Calculated properties

Formula & Space group & Case & Functional & Remark & Result \\
\hline
NiSi & Pnma & interstitial I, I takes a site of Si and pushes that atom out, under 1 bar of I2, if no compound forms & PBEsol on rescaled r2SCAN geometries & not checked against measurements; the lowest interstitial has a host atom off its site, which may take a high barrier to reach; the small cell strains the interstitial, raising its energy & log₁₀ c_eq (dissolved I atoms per host atom, T = 100 °C) -89.6; log₁₀ c_eq (dissolved I atoms per host atom, T = 400 °C) -51.8; log₁₀ c_eq (dissolved I atoms per host atom, T = 800 °C) -34.3 \\
(0001)-oriented beta-Si3N4 with surface concentrations of 6.0 NH2/nm2 and 6.0 NH/nm2 & - & reaction N-H* + ZnMe2 → N-ZnMe* + CH4 (first ligand exchange), calculated in a cell of 1.50 square nanometers & r2SCAN+rVV10 & not checked against measurements & E(pre-reaction complex) − E(surface) − E(gas-phase reactant) -0.60 eV; ΔE_rxn (separated reactants → separated products) -0.84 eV; energy of reaction ΔE_r at the most favourable site studied (reactants and products both separated) -1.08 eV; net energy change for adsorption plus surface reaction, starting from separated reactants and excluding product desorption -1.00 eV; energy cost of releasing the product molecule from the surface into the gas phase 0.16 eV \\
hafnium(IV) oxide & No. 29 & defect pair of a substitutional N impurity at the O site and a substitutional Sc impurity at the Hf site (NO–ScHf), charge +3, spin 1/2, on the O site with 3 Hf at a mean 2.10 Å, about C1 symmetry, nucleus: O with 4 Hf at 2.12 to 2.28 Å, 2.51 Å from the atom with the most spin & HSE06 & the electron may be partly the host's own & ¹⁷O isotropic hyperfine coupling constant -4.81 MHz; ¹⁷O anisotropic hfi parameter (A∥ − a)/2 -3.27 MHz; ¹⁷O quadrupole coupling constant -1.46 MHz; asymmetry parameter of the electric-field-gradient (EFG) tensor 0.16; Voronoi atomic spin population ρ 0.018 electrons; s-projected spin magnetization within the atom's PAW sphere 0.001 electrons \\
single titanium adatom at a close-packed step of Au(100) & - & - & RPBE & the same calculation in r2SCAN+rVV10 missed its lab check on metal adatoms; a lower site may have been missed; the adatom is metastable, as it's lower once it enters or rearranges the surface & E_ads(step foot) relative to the gas-phase atom (negative = exothermic) -4.267 eV \\
P21/c monoclinic ZrO2 in which S occupies 6.25% of the anion sites & - & supercell of Zr32O60S4, σ_ij = 0 for all components & PBEsol & not checked against measurements & energy relative to the polar orthorhombic Pca2_1 phase -68.1 meV per formula unit \\
gaseous PH2(NHMe) & - & name: (methylamino)phosphine & binary-encounter-Bethe (BEB) theory on G0W0 levels//ωB97X-D3(BJ) & this method missed its lab check & peak electron-impact TICS 10.1 Å² \\
Ru(0001), with a quarter layer of O in hcp hollows (2×2) & - & surface O atom (bonded to 3 Ru, and to Ru of the adsorbate; 0.1 Å above the adsorbate-free surface's top heavy atom) beside reacted (benzene)(1,3-cyclohexadiene)ruthenium (split into C6H8Ru (on O and Ru) and C6H6 (with no bond to the surface)), coverage 0.99 per nm² & r2SCAN on r2SCAN+rVV10 geometries & other products may be lower & Bader atomic charge q(O) in the electronic ground state -0.95 e; q_Bader(O) with the core hole (hole charge included) -0.69 e \\
Sc,Cl-codoped polar orthorhombic ZrO2 (Pca2₁) with Sc on 6.25% of cation sites and Cl on 3.12% of anion sites & - & relaxed lattice parameters and positions (zero stress), one Zr30Sc2O62Cl2 SQS, no configurational averaging & r2SCAN+rVV10 & - & mean Born charge of scandium 3.94 e; mean Born charge of zirconium 5.36 e; mean Born charge of oxygen -2.68 e; mean Born charge of chlorine -1.18 e \\
substrate-free ultrathin film of anatase-type TiO2 (parent space group I41/amd, (110) orientation, 12 cation layers) & - & 1 HF(ads) per side per cell, cell area 25 Å² & HSE06 on r2SCAN+rVV10 geometries & this method missed its lab check; sensitive to the arrangement of H; the k-mesh can miss a band edge & IE from the bulk valence band edge (two-face mean) 10.07 eV \\
amorphous phase of In-Ga-Zn-O with 3:2:1 cation stoichiometry & - & O atom (neighbours Ga at 1.83 Å (which has 3 O), Ga at 1.88 Å (4 O), Zn at 2.01 Å (4 O); 1.74 Å from the defect) at an O vacancy (charge 0; the missing O was bonded to 1 In, 1 Ga and 1 Zn; nearest metals Zn at 2.1 Å, In at 2.3 Å, Ga at 2.5 Å, Ga at 2.6 Å and Zn at 3.2 Å), smeared by 1 eV, energy axis anchored to the peak position measured for ZnO & LAK with a full core hole on r2SCAN geometries & not checked against measurements; a learned potential made the glass & oxygen K-edge photoabsorption cross section at peak 1 of 4 0.80 Mb; σ_peak (O K-edge, 2nd of 4 peaks) 0.99 Mb; O K-edge XANES peak cross-section (peak 3 of 4) 0.57 Mb; cross section at the 4th of 4 maxima in the O K-edge XANES 0.50 Mb \\
zinc telluride & No. 216 & pure shear stress on the (111) plane in the [-1-12] direction & PBEsol & - & Cauchy shear stress at 38.5% shear strain 6.04 GPa \\
gallium mononitride & - & defect pair of a substitutional Al impurity at the Ga site and a Li interstitial (Al_{Ga}–Li_{i}), charge +1, atom: Li with 3 N at 1.95 to 1.97 Å and 6 Ga at 2.31 to 2.41 Å, part of the defect & r2SCAN & - & ground-state q_Bader(Li) 0.81 e \\
initially clean W(110) with 1.2 Cl atoms added per nm² & - & recoil ejection of WCl from the surface, single trajectory, E_recoil = 11.95 eV, whole-group kick of WCl (shared ligands counted) outward along the surface normal, 10 W-W + 2 Cl-W anchoring bonds, W depth 1.91 Å below the highest atom, 0.85 nm² cell at 0 K & r2SCAN molecular dynamics & - & WCl restoring force (t = 175.95 fs) 1.70 eV/Å; WCl restoring force (t = 242.75 fs) 0.75 eV/Å; WCl restoring force (t = 349.92 fs) 0.24 eV/Å \\
p(2×2) asymmetric-dimer reconstruction of clean Ge(100) & - & C atom (in C4H12NSi; bonded to 3 H and C; one of 2 alike) of the adsorbed product of the step SiH2(NEt2)2 → SiH2(NEt2)* + NEt2*, surface concentration Γ = 0.78 nm⁻² & PBEsol ΔSCF on r2SCAN+rVV10 geometries & not checked against measurements; the product may have lower forms & C 1s core-level shift (CLS) relative to C bonded to 3 H and C in gas-phase SiH2(NEt2)2 -1.12 eV \\
LiAl & Fd-3m & rearranged defect that replaces one Al with N & r2SCAN & - & relaxation volume in a 256-site supercell 1.3 Å3; shortest defect–Al distance 1.84 Å \\
a free-standing (101) film of 6 cation layers cut from tetragonal (P42/nmc) Hf0.5Zr0.5O2 & - & indexed on a 3.6 × 3.6 × 5.2 Å cell, Hf and Zr in alternate planes, with 2 H2O taken up on each face, doped with 1 Ge for Hf per 45 Å² cell, dopants in the middle layers & r2SCAN+rVV10 & not checked against measurements; sensitive to the arrangement of H; the k-mesh can miss a band edge & ionization energy of the face with the higher pre-doping vacuum level 6.89 eV; IE on the side of the slab with the lower vacuum level before doping 6.68 eV; electron affinity at the face with the higher vacuum level before doping 2.46 eV; electron affinity of the surface that had the lower vacuum level before doping 2.25 eV; calculated band gap (counting any surface states) 4.43 eV \\
c-boron nitride & - & defect pair of a substitutional C impurity at the B site and a substitutional C impurity at the B site (CB–CB), charge -1, spin 1/2, about C1 symmetry, nucleus: B with 4 N at 1.55 to 1.61 Å, 2.65 Å from the atom with the most spin & DD-PBE0 on HSE06 geometries & this charge is never the stable one & a_iso(¹¹B) 18.0 MHz; b(¹¹B) (A∥ = a + 2b) 1.95 MHz; Voronoi atomic spin population ρ 0.016 electrons \\
ordered Ga0.5Al0.5Sb & No. 115 & substitutional W impurity at the Ga site (WGa), ordered alloy & HSE06 & a charge may not be stable & lowest stable defect charge state -1 e \\
a-InGaO (In:Ga = 1:5) & - & O atom (bonded to 3 Ga; 2.73 Å from the defect) at an O vacancy (charge 0; the missing O was bonded to 3 Ga; nearest metals Ga at 1.5 Å, Ga at 1.6 Å, Ga at 2.1 Å, Ga at 3.3 Å and Ga at 3.4 Å) & LAK on r2SCAN geometries & such values missed their lab check; a learned potential made the glass & ¹⁷O NMR quadrupolar coupling parameter C_Q 4.95 MHz \\
Hf-O hydrolysis TS in water, Hf(OH)3-OHf(OH)3 cluster model of HfO2 & - & 6 further explicit waters, in pure water, hydrolysis; at this point: Hf-O breaks & ωB97M-V/SMD//B3LYP-D4 & - & Hf-O Wiberg bond order (bond to the leaving group) 0.09; IAO net charge q(Hf) of the central atom 1.72 e; IAO atomic charge on the departing O atom -0.85 e \\
alpha-aluminum(III) oxide & - & Ru interstitial (Ru_{i}), charge +1, spin 1/2, about Ci symmetry, nucleus: Al with 6 O at 1.81 to 2.13 Å and 1 Ru at 2.24 Å, 2.24 Å from the atom with the most spin, mean of 2 alike & PBEsol on HSE06 geometries & the isotropic part lacks core polarization & a_iso(²⁷Al) -10.1 MHz; ²⁷Al dipolar hyperfine coupling b (A_∥ = a_iso + 2b) 1.05 MHz \\
polar Pca2₁ HfO2 containing Sc on 6.25% of cation sites together with compensating O-site vacancies on 1.56% of O sites & - & epitaxially strained to the (111) plane of the polar phase at +2% biaxial strain, in its own lowest-energy orientation, single Hf30Sc2O63 SQS & LDA & not checked against measurements & shortest pseudocubic lattice parameter 5.013 Å; intermediate pseudocubic lattice constant 5.047 Å; largest pseudocubic lattice parameter 5.214 Å \\
reaction Rh(EtCp)(chd)* → Rh(cyclo[C(CHCH3)CHCHCHCH])(chd)* + H* on Rh(211) precovered with 7.9 NH per nm² & - & 1.78 nm² cell, chd: 1,3-cyclohexadiene & harmonic transition-state theory on optB88-vdW//rev-vdW-DF2 & the same calculation in rev-vdW-DF2 missed its lab check on clean surfaces' barriers; may be too fast, as any rise to the separated fragments isn't counted & 200 °C forward rate constant, log10(k/s⁻¹) -2.2; 300 °C forward rate constant, log10(k/s⁻¹) 0.3; 400 °C forward rate constant, log10(k/s⁻¹) 2.1; log10(reaction probability per collision from the gas) at 300 °C, site blocking by the layer ignored -7.4 \\
thallium-doped Si3Ge (P-4m2) with [Tl_Si] = 1.5×10²¹ cm⁻³ (4.17% of that sublattice) & - & ordered alloy host, neutral periodic dopants, site surrounded by 2 Si and 2 Ge, undoped r2SCAN lattice kept, Wyckoff site symmetry mm2, no SOC & r2SCAN & the same calculation in HSE06 missed its lab check; another form is close in energy, and other methods may prefer it & optical m* (undoped host, RBA, same hole density p) 0.373 mₑ; unscreened Drude plasma frequency of the pure host with equivalent rigid-band hole doping 2.36 eV \\
aqueous [Cd(SO4)(OH)(H2O)3]⁻ & - & distorted trigonal bipyramidal, singlet, ligand bound by 1 sulfuryl O; ligand, in any protonation state: sulfate & ωB97M-V/SMD//B3LYP-D4 with no outer waters & - & HOMO energy level (E_HOMO) -9.776 eV; E_LUMO (possibly a diffuse state) 0.494 eV; Gibbs energy of solvation in a continuum solvent -433.6 kJ mol⁻¹; dipole moment μ about the centre of mass 23.30 D \\
reaction Zr(MeCp)2* → Zr(cyclo[C(CH2)CHCHCHCH])(MeCp)* + H* on Si-terminated ZrSi2(021) (axes c < a < b) & - & - & rev-vdW-DF2 & this method missed its lab check & E_a from the adsorbed reactant 1.21 eV \\
a-InGaO (In:Ga = 1:2) & - & O atom (bonded to 3 In and 1 Ga at 1.93 to 2.33 Å), melt-quench model no. 7, without defects & LAK on r2SCAN geometries & such values missed their lab check; a learned potential made the glass & ¹⁷O NMR quadrupolar coupling parameter C_Q 2.13 MHz \\
amorphous WO3 network & - & reaction W-O + HCl → W-Cl + H-O of one molecule with one W-O bond, at one 1.7 Å bond picked for a low transition state, with the attacked W bonded to 5 O, and the leaving O to 1 W, at the transition state & r2SCAN+rVV10 & a learned potential made the glass; other bonds change too; its cells are open ones, with large voids; the attacked bond doesn't fully break & Bader effective charge of the W being attacked 3.02 e; Bader charge of the leaving oxygen -0.92 e; Bader charge on the Cl atom of the molecule -0.48 e; QTAIM charge of the transferred H atom 0.50 e \\
Zn+Ge co-substituted rocksalt AlN (cation-site fractions: 12.5% Zn, 12.5% Ge) & - & relaxed lattice parameters and positions (zero stress), one Al36Zn6Ge6N48 SQS, no configurational averaging & PBEsol & not checked against measurements & lattice constant a 4.098 Å \\
SiHCl3* → SiHCl2* + Cl* on the Si-terminated CoSi2(111) surface with 6.3 CH2CHCH2/nm² preadsorbed & - & 1.12 nm² of surface per periodic cell & harmonic transition-state theory on optB88-vdW//rev-vdW-DF2 & the same calculation in rev-vdW-DF2 missed its lab check on clean surfaces' barriers; the surface itself rearranges; the search may have missed a lower arrangement of the layer; the barrier may be too low, as DFT didn't follow the whole path & 200 °C forward rate constant, log10(k/s⁻¹) -24.4; 300 °C forward rate constant, log10(k/s⁻¹) -18.0; 400 °C forward rate constant, log10(k/s⁻¹) -13.5; log10(reaction probability per collision from the gas) at 300 °C, site blocking by the layer ignored -29.1 \\
antipolar orthorhombic (Pbca) ZrO2 with S on 1.56% of the anion sites & - & supercell of Zr32O63S, σ_ij = 0 for all components & PBEsol & not checked against measurements & energy relative to the polar orthorhombic Pca2_1 phase -13.4 meV per formula unit \\
a-ZrO2-coated a-Al2O3 & - & O vacancy (charge +1; spin moment 1 μB; 5.6 Å into the amorphous ZrO2 from the interface; nearest its centre are O at 2.2 Å, Zr at 2.5 Å and O at 2.6 Å) in a stack & PBEsol on HSE06 geometries & atoms' shifts narrowly missed their lab check; one small model of the interface; includes a wider rearrangement of the stack & initial-state contribution to the defect-induced O 1s binding-energy shift of an atom 2.8 Å from the defect's center -0.02 eV; initial-state contribution to the defect-induced O 1s binding-energy shift of an atom 2.9 Å from the defect's center 0.16 eV; initial-state O 1s BE shift due to the defect for the atom with the lower of 2 distinct values 3.1 Å from its center 0.05 eV; initial-state O 1s core-electron binding energy shift (ΔCEBE) induced by the defect on one atom lying 3.1 Å from its centre, the higher in value of 2 classes at that radius 0.16 eV; initial-state contribution to the defect-induced Zr 3d binding-energy shift of an atom 3.2 Å from the defect's center -0.02 eV; initial-state O 1s BE shift due to the defect for the atom with the lower of 2 distinct values 3.3 Å from its center 0.05 eV \\